Computed values

Q: What does r2SCAN+rVV10 give for amorphous 66.7SiO2·26.7La2O3·6.7B2O3 (remark: a learned potential made the glass)?
A: The mean Z*_B is 2.17 e, the mean Z*_La is 4.01 e, the mean Z*_O is -1.96 e and the mean Z*_Si is 3.23 e.

Task: estimate the r2SCAN+rVV10 result for amorphous 66.7SiO2·20K2O·13.3B2O3 (remark: a learned potential made the glass; the cells have voids).
Answer: mean Z*_B 1.92 e, mean Z*_K 1.17 e, mean Z*_O -1.54 e and mean Z*_Si 3.02 e

Q: What does r2SCAN+rVV10 give for amorphous Sb23Se77 (remark: a learned potential made the glass)?
A: The mean Z*_Sb is 3.14 e and the mean Z*_Se is -0.92 e.

Task: estimate the r2SCAN+rVV10 result for amorphous Ti79Al21 oxide (remark: a learned potential made the glass).
Answer: mean Z*_Al 3.28 e, mean Z*_O -2.47 e and mean Z*_Ti 5.04 e

Q: What does r2SCAN+rVV10 give for amorphous Ge25As14Te33Se28 (remark: a learned potential made the glass)?
A: The mean Z*_As is 0.94 e, the mean Z*_Ge is 2.23 e, the mean Z*_Se is -1.55 e and the mean Z*_Te is -0.77 e.

Task: estimate the r2SCAN+rVV10 result for amorphous 62.1SiO2·24.2Bi2O3·13.7HfO2 (remark: a learned potential made the glass).
Answer: mean Z*_Bi 3.91 e, mean Z*_Hf 4.74 e, mean Z*_O -2.09 e and mean Z*_Si 3.46 e

Q: What does r2SCAN+rVV10 give for amorphous 55HfO2·29ZrO2·16SiO2 (remark: a learned potential made the glass)?
A: The mean Z*_Hf is 4.98 e, the mean Z*_O is -2.40 e, the mean Z*_Si is 3.59 e and the mean Z*_Zr is 5.10 e.

Task: estimate the r2SCAN+rVV10 result for amorphous 66.7SiO2·30B2O3·3.3Li2O (remark: a learned potential made the glass; the cells have voids).
Answer: mean Z*_B 2.24 e, mean Z*_Li 1.07 e, mean Z*_O -1.58 e and mean Z*_Si 3.22 e

Task: estimate the r2SCAN+rVV10 result for amorphous 65TiO2·35HfO2 (remark: a learned potential made the glass).
Answer: mean Z*_Hf 5.33 e, mean Z*_O -2.58 e and mean Z*_Ti 5.08 e

Q: What does r2SCAN+rVV10 give for amorphous Si92B8 oxynitride with 59% N (remark: a learned potential made the glass)?
A: The mean Z*_B is 2.12 e, the mean Z*_N is -2.24 e, the mean Z*_O is -1.87 e and the mean Z*_Si is 3.25 e.

Task: estimate the r2SCAN+rVV10 result for amorphous Hf0.51Zr0.29Lu0.12Si0.08O1.203N0.491 (remark: a learned potential made the glass).
Answer: mean Z*_Hf 4.84 e, mean Z*_Lu 3.81 e, mean Z*_N -3.15 e, mean Z*_O -2.58 e, mean Z*_Si 3.46 e and mean Z*_Zr 4.90 e

Task: estimate the r2SCAN+rVV10 result for amorphous Ge24Se60S16 (remark: a learned potential made the glass).
Answer: mean Z*_Ge 2.38 e, mean Z*_S -1.25 e and mean Z*_Se -0.62 e

Q: What does r2SCAN+rVV10 give for amorphous Ti76La24 oxide (remark: a learned potential made the glass)?
A: The mean Z*_La is 4.50 e, the mean Z*_O is -2.56 e and the mean Z*_Ti is 4.92 e.

Q: What does r2SCAN+rVV10 give for amorphous 63SiO2·37ZnO (remark: a learned potential made the glass)?
A: The mean Z*_O is -1.70 e, the mean Z*_Si is 3.20 e and the mean Z*_Zn is 2.00 e.

Q: What does r2SCAN+rVV10 give for amorphous La0.53Al0.29Sr0.18O1.097N0.209 (remark: a learned potential made the glass)?
A: The mean Z*_Al is 2.47 e, the mean Z*_La is 3.90 e, the mean Z*_N is -2.77 e, the mean Z*_O is -2.43 e and the mean Z*_Sr is 2.50 e.

Task: estimate the r2SCAN+rVV10 result for amorphous In53Al21Zn16Sn10 oxide (remark: a learned potential made the glass).
Answer: mean Z*_Al 2.84 e, mean Z*_In 3.24 e, mean Z*_O -2.08 e, mean Z*_Sn 3.98 e and mean Z*_Zn 2.15 e